Simulation summary

Si–N bond cleavage by aqueous OH⁻ in the silicon nitride cluster model Si(NH2)3-NHSiH3, plus 3 explicit H2O, etchant conc. 1 M, proceeding associatively by ωB97M-V/SMD//B3LYP-D4 (remark: this method missed its lab check; ωB97M-V's Si-N barriers are far below those from measured etch rates) => largest free energy barrier at 25 °C measured from the reactants or any preceding minimum 66.9 kJ mol⁻¹, common logarithm of the transition-state theory (TST) rate per bond per second in 1 molar etchant at 25 °C 1.1, log10 k_Eyring (second order, per bond, k in L mol⁻¹ s⁻¹, dilute limit, 25 °C) 1.1
reaction of H3PO4 with the yttrium silicate model compound Y(OH)2(H2O)-OSi(OH)3 to break the Y–O bond under aqueous conditions, 3 additional explicit water molecules, 1 M etchant, alternative to the lowest pathway found, incoming group binds to the metal first by ωB97M-V/SMD//B3LYP-D4 (remark: this method missed its lab check; the metal has fewer neighbors than in many solids, so may react far more easily than its film; the metal may hold too few waters; ωB97M-V's barriers on metals are below measured ones; forms with a further bridge, which can be much lower, were left out) => largest free energy barrier at 25 °C measured from the reactants or any preceding minimum 60.0 kJ mol⁻¹
Si–N bond rupture upon H3PO4 attack on the silicon nitride model compound Si(NH2)2(OH)-NH2 in aqueous media, 3 additional explicit water molecules, 1 M etchant, associative pathway, not the lowest path found by LC-ωPBE-D3(BJ)/SMD//B3LYP-D4 (remark: this method missed its lab check; ωB97M-V's Si-N barriers are far below those from measured etch rates) => largest free energy barrier at 25 °C measured from the reactants or any preceding minimum 48.5 kJ mol⁻¹
acid-hydrolytic rupture of the Si–N linkage of Si(OH)3-N(SiH3)2 (a molecular model of silicon nitride) by H3O⁺ in aqueous media, plus 3 explicit H2O, etchant conc. 1 M, proceeding associatively by LC-ωPBE-D3(BJ)/SMD//B3LYP-D4 (remark: this method missed its lab check; ωB97M-V's Si-N barriers are far below those from measured etch rates) => largest free energy barrier at 25 °C measured from the reactants or any preceding minimum 74.6 kJ mol⁻¹, common logarithm of the transition-state theory (TST) rate per bond per second in 1 molar etchant at 25 °C -0.3
the aqueous cleavage of the Si-Ge bond of Si(GeH3)2F-GeH3 (a cluster model of SiGe) by water, 3 further explicit waters, in pure water, associative path by LC-ωPBE-D3(BJ)/SMD//B3LYP-D4 (remark: this method missed its lab check; ωB97M-V's barriers for Ge and SiGe are far above those from measured etch rates) => largest free energy barrier at 25 °C measured from the reactants or any preceding minimum 97.8 kJ mol⁻¹, log10 of the per-bond transition state theory rate in s⁻¹ at 25 °C in pure H2O -4.3
aqueous oxidation of the Si-Si bond of Si(GeH3)2(OH)-SiH3 (a cluster model of SiGe) by peracetic acid, 3 addl. explicit H2O, 1 M etchant, alt. path (not lowest found), stepwise oxidation by ωB97M-V/SMD//B3LYP-D4 (remark: this method missed its lab check) => largest free energy barrier at 25 °C measured from the reactants or any preceding minimum 91.3 kJ mol⁻¹
Si-N bond breaking by H2O (H3PO4-assisted, aqueous, Si3N4 cluster model Si(NH2)2F-N(SiH3)2), 3 additional explicit water molecules, 1 M etchant, associative pathway, not the lowest path found by LC-ωPBE-D3(BJ)/SMD//B3LYP-D4 (remark: this method missed its lab check; ωB97M-V's Si-N barriers are far below those from measured etch rates) => largest free energy barrier at 25 °C measured from the reactants or any preceding minimum 46.0 kJ mol⁻¹
Ge–H bond rupture by H2O attack on the Ge model cluster GeH(GeH3)2–H in liquid water, direct pathway with no adduct intermediate, in pure water, 4 extra water molecules treated explicitly by ωB97M-V/SMD//B3LYP-D4 (remark: this method missed its lab check; ωB97M-V's barriers for Ge and SiGe are far above those from measured etch rates) => largest free energy barrier at 25 °C measured from the reactants or any preceding minimum 189.9 kJ mol⁻¹, log10 of the per-bond transition state theory rate in s⁻¹ at 25 °C in pure H2O -20.5
aqueous oxidation of the Si-Si bond of Si(OSiH3)(SiH3)2-SiH3 (a cluster model of silicon under its native oxide) by peracetic acid, extra explicit H2O: 3, etchant: 1 mol/L, reaction type: multistep oxidation by ωB97M-V/SMD//B3LYP-D4 (remark: this method missed its lab check) => largest free energy barrier at 25 °C measured from the reactants or any preceding minimum 96.4 kJ mol⁻¹, common logarithm of the transition-state theory (TST) rate per bond per second in 1 molar etchant at 25 °C -4.1, log10 k_Eyring (second order, per bond, k in L mol⁻¹ s⁻¹, dilute limit, 25 °C) -4.1
the aqueous cleavage of the Si-O bond of Si(CH3)(OH)2-OSi(OH)3 (a cluster model of a low-k organosilicate) by OH⁻, 3 further explicit waters, etchant at 1 mol/L, associative path by r2SCAN-D4/SMD//B3LYP-D4 (remark: this method missed its lab check) => largest free energy barrier at 25 °C measured from the reactants or any preceding minimum 62.9 kJ mol⁻¹, common logarithm of the transition-state theory (TST) rate per bond per second in 1 molar etchant at 25 °C 1.8
reaction of Si(OH)3-NHSi(OH)3 (SiN cluster model) with liquid water to break the Si-N bond, associative reaction in pure water with 3 more waters included explicitly, alternative to the lowest route found by PBE0-D3(BJ)/SMD//B3LYP-D4 (remark: this method missed its lab check; ωB97M-V's Si-N barriers are far below those from measured etch rates) => largest free energy barrier at 25 °C measured from the reactants or any preceding minimum 66.3 kJ mol⁻¹
oxidation of the silicon model compound Si(SiH3)3–H at the Si–H bond with HO2⁻ in water, extra explicit H2O: 3, etchant: 1 mol/L, reaction type: multistep oxidation by DLPNO-CCSD(T)/CBS//B3LYP-D4 plus ωB97M-V/SMD solvation (remark: this method missed its lab check) => largest free energy barrier at 25 °C measured from the reactants or any preceding minimum 77.6 kJ mol⁻¹, common logarithm of the transition-state theory (TST) rate per bond per second in 1 molar etchant at 25 °C -0.8
attack of aqueous F⁻ that breaks the Si–Si bond of the SiGe cluster model SiH2(OH)-Si(GeH3)3, plus 3 explicit H2O, etchant conc. 1 M, proceeding associatively by ωB97M-V/C-PCM//B3LYP-D4 (remark: this method missed its lab check) => largest free energy barrier at 25 °C measured from the reactants or any preceding minimum 36.9 kJ mol⁻¹, common logarithm of the transition-state theory (TST) rate per bond per second in 1 molar etchant at 25 °C 6.3
the aqueous oxidation of the Si-Si bond of SiHF2-SiH3 (a cluster model of silicon) by peracetic acid, 3 further explicit waters, etchant at 1 mol/L, multistep oxidation by ωB97M-V/C-PCM//B3LYP-D4 (remark: this method missed its lab check) => largest free energy barrier at 25 °C measured from the reactants or any preceding minimum 75.6 kJ mol⁻¹, common logarithm of the transition-state theory (TST) rate per bond per second in 1 molar etchant at 25 °C -0.5
hydrolytic splitting of the B(OH)F-OSi(OH)3 cluster (borosilicate glass model) at its B-O linkage by H3O⁺ in acidic aqueous solution, 3 additional explicit water molecules, 1 M etchant, associative pathway, not the lowest path found by PBE0-D3(BJ)/SMD//B3LYP-D4 (remark: this method missed its lab check; probably too high, as the hydronium must stay beside the bond) => largest free energy barrier at 25 °C measured from the reactants or any preceding minimum 62.1 kJ mol⁻¹
HF attack on a B(OH)2-NHSiH3 cluster representing SiBN with B–N bond rupture in aqueous medium, plus 3 explicit H2O, etchant conc. 1 M, proceeding associatively by PBE0-D3(BJ)/SMD//B3LYP-D4 (remark: this method missed its lab check) => largest free energy barrier at 25 °C measured from the reactants or any preceding minimum 73.7 kJ mol⁻¹, common logarithm of the transition-state theory (TST) rate per bond per second in 1 molar etchant at 25 °C -0.1
Si–Si bond cleavage in SiH(SiH3)2-SiH3 (a cluster model of silicon) via acid hydrolysis with aqueous H3O⁺, direct mechanism with no adduct intermediate, 3 additional explicit waters, etchant concentration 1 mol/L by ωB97M-V/C-PCM//B3LYP-D4 (remark: this method missed its lab check; probably too high, as the hydronium must stay beside the bond) => largest free energy barrier at 25 °C measured from the reactants or any preceding minimum 200.2 kJ mol⁻¹, common logarithm of the transition-state theory (TST) rate per bond per second in 1 molar etchant at 25 °C -22.3
aqueous-phase hydrolysis of the Si-O linkage by H3O⁺ in the Si(OH)3-OSi(OH)3 cluster representing SiO2, 4 additional explicit water molecules, 1 M etchant, associative pathway, not the lowest path found by ωB97M-V/C-PCM//B3LYP-D4 (remark: this method missed its lab check; probably too high, as the hydronium must stay beside the bond) => largest free energy barrier at 25 °C measured from the reactants or any preceding minimum 84.6 kJ mol⁻¹
aqueous-phase reaction of NH3 with SiH(SiH3)2-SiH3 (Si cluster model) that breaks the Si-Si bond, 3 added explicit waters, c(etchant) = 1 mol/L, direct no-adduct path instead of the lowest path located by LC-ωPBE-D3(BJ)/SMD//B3LYP-D4 (remark: this method missed its lab check; rough, as a constrained structure stands in for a saddle) => largest free energy barrier at 25 °C measured from the reactants or any preceding minimum 165.6 kJ mol⁻¹
the aqueous cleavage of the Si-N bond of Si(NH2)2F-NHSiH3 (a cluster model of silicon nitride) by water (helped by ethylenediamine), 3 further explicit waters, etchant at 1 mol/L, an alternative to the lowest path found, associative path by PBE0-D3(BJ)/SMD//B3LYP-D4 (remark: this method missed its lab check; ωB97M-V's Si-N barriers are far below those from measured etch rates) => largest free energy barrier at 25 °C measured from the reactants or any preceding minimum 59.3 kJ mol⁻¹
wet-etch step in which HF2⁻(aq) cleaves the Zn-O bond of Zn(OH)(H2O)2-OSn(OH)3 (a cluster standing in for IGZO, ITO or another oxide of In, Ga, Zn or Sn), 3 extra explicit H2O, [etchant] = 1 M, incoming ligand coordinates to the metal first by ωB97M-V/SMD//B3LYP-D4 (remark: this method missed its lab check; the metal has fewer neighbors than in many solids, so may react far more easily than its film; the metal may hold too few waters; ωB97M-V's barriers on metals are below measured ones; forms with a further bridge, which can be much lower, were left out) => largest free energy barrier at 25 °C measured from the reactants or any preceding minimum 33.8 kJ mol⁻¹, common logarithm of the transition-state theory (TST) rate per bond per second in 1 molar etchant at 25 °C 6.9
Si–N bond cleavage in Si(OH)3-NHCH3 (a cluster model of SiCN) by HF2⁻ in aqueous solution, plus 3 explicit H2O, etchant conc. 1 M, proceeding associatively by ωB97M-V/SMD//B3LYP-D4 (remark: this method missed its lab check; ωB97M-V's Si-N barriers are far below those from measured etch rates) => largest free energy barrier at 25 °C measured from the reactants or any preceding minimum 22.0 kJ mol⁻¹, common logarithm of the transition-state theory (TST) rate per bond per second in 1 molar etchant at 25 °C 8.9, log10 k_Eyring (second order, per bond, k in L mol⁻¹ s⁻¹, dilute limit, 25 °C) 9.0
F⁻-mediated splitting of Si(OSiH3)2(OH)-OH (SiO2 model cluster) at its Si–O bond under aqueous conditions, 3 additional explicit water molecules, 1 M etchant, associative pathway, not the lowest path found by PBE0-D3(BJ)/SMD//B3LYP-D4 (remark: this method missed its lab check) => largest free energy barrier at 25 °C measured from the reactants or any preceding minimum 90.0 kJ mol⁻¹
the aqueous cleavage of the Zn-O bond of Zn(OH)(H2O)2-OSn(OH)3 (a cluster model of an oxide of In, Ga, Zn or Sn, such as IGZO or ITO) by H2O2 (keeping its O-O bond), 3 further explicit waters, etchant at 1 mol/L, a path on which the metal first binds the new group by LC-ωPBE-D3(BJ)/SMD//B3LYP-D4 (remark: this method missed its lab check; the metal has fewer neighbors than in many solids, so may react far more easily than its film; the metal may hold too few waters; ωB97M-V's barriers on metals are below measured ones; forms with a further bridge, which can be much lower, were left out) => largest free energy barrier at 25 °C measured from the reactants or any preceding minimum 28.3 kJ mol⁻¹, common logarithm of the transition-state theory (TST) rate per bond per second in 1 molar etchant at 25 °C 7.8
the aqueous cleavage of the Si-N bond of Si(NH2)(OH)2-NH2 (a cluster model of silicon nitride) by water, 3 further explicit waters, in pure water, associative path by LC-ωPBE-D3(BJ)/SMD//B3LYP-D4 (remark: this method missed its lab check; ωB97M-V's Si-N barriers are far below those from measured etch rates) => largest free energy barrier at 25 °C measured from the reactants or any preceding minimum 54.9 kJ mol⁻¹, log10 of the per-bond transition state theory rate in s⁻¹ at 25 °C in pure H2O 3.2
Ge–Si bond cleavage in GeH2(SiH3)-SiH3 (a cluster model of SiGe) by HF2⁻ in aqueous solution, direct mechanism with no adduct intermediate, 3 additional explicit waters, etchant concentration 1 mol/L by DLPNO-CCSD(T)/CBS//B3LYP-D4 plus ωB97M-V/SMD solvation (remark: this method missed its lab check; ωB97M-V's barriers for Ge and SiGe are far above those from measured etch rates) => largest free energy barrier at 25 °C measured from the reactants or any preceding minimum 178.2 kJ mol⁻¹, common logarithm of the transition-state theory (TST) rate per bond per second in 1 molar etchant at 25 °C -18.4
Si cluster model SiH2(OH)-SiH2F undergoing Si-Si oxidation by aqueous peroxyacetic acid, 3 addl. explicit H2O, 1 M etchant, alt. path (not lowest found), stepwise oxidation by r2SCAN-D4/SMD//B3LYP-D4 (remark: this method missed its lab check) => largest free energy barrier at 25 °C measured from the reactants or any preceding minimum 43.1 kJ mol⁻¹
Si–N bond rupture upon H3PO4 attack on the silicon nitride model compound Si(OH)F2-NHSiH3 in aqueous media, plus 3 explicit H2O, etchant conc. 1 M, proceeding associatively by r2SCAN-D4/SMD//B3LYP-D4 (remark: this method missed its lab check; ωB97M-V's Si-N barriers are far below those from measured etch rates) => largest free energy barrier at 25 °C measured from the reactants or any preceding minimum 24.1 kJ mol⁻¹, common logarithm of the transition-state theory (TST) rate per bond per second in 1 molar etchant at 25 °C 8.6
Si-O hydrolysis of Si(NH2)3-OSiH3 (SiON cluster model) by H2O(l), 3 further explicit waters, in pure water, a second alternative to the lowest path found, associative path by PBE0-D3(BJ)/SMD//B3LYP-D4 (remark: this method missed its lab check) => largest free energy barrier at 25 °C measured from the reactants or any preceding minimum 82.2 kJ mol⁻¹
aqueous-phase Si-H cleavage reaction between HF and the Si(GeH3)3-H cluster representing SiGe, plus 3 explicit H2O, etchant conc. 1 M, proceeding associatively by LC-ωPBE-D3(BJ)/SMD//B3LYP-D4 (remark: this method missed its lab check) => largest free energy barrier at 25 °C measured from the reactants or any preceding minimum 92.5 kJ mol⁻¹, common logarithm of the transition-state theory (TST) rate per bond per second in 1 molar etchant at 25 °C -3.4
aqueous cleavage of the Hf-O bond of Hf(OH)3-OZr(OH)3 (a cluster model of doped or mixed HfO2) by F⁻, 3 additional explicit water molecules, 1 M etchant, alternative to the lowest pathway found, incoming group binds to the metal first by LC-ωPBE-D3(BJ)/SMD//B3LYP-D4 (remark: this method missed its lab check; the metal has fewer neighbors than in many solids, so may react far more easily than its film; the metal may hold too few waters; ωB97M-V's barriers on metals are below measured ones; forms with a further bridge, which can be much lower, were left out) => largest free energy barrier at 25 °C measured from the reactants or any preceding minimum 59.7 kJ mol⁻¹
aqueous-phase hydrolysis of the Al-As linkage by H3O⁺ in the AlCl2(H2O)-AsH2 cluster representing AlAs, hydrolytic pathway, 1 M etchant, 3 added explicit waters by ωB97M-V/C-PCM//B3LYP-D4 (remark: this method missed its lab check; the metal has fewer neighbors than in many solids, so may react far more easily than its film; the metal may hold too few waters; ωB97M-V's barriers on metals are below measured ones) => largest free energy barrier at 25 °C measured from the reactants or any preceding minimum 49.8 kJ mol⁻¹, common logarithm of the transition-state theory (TST) rate per bond per second in 1 molar etchant at 25 °C 4.1